BaMg5P4 in P-3m1, trigonal by DFT (PBEsol) -> bulk modulus B0 59 GPa
AgVZr in P4/nmm, tetragonal by DFT (PBEsol) -> bulk modulus B0 126 GPa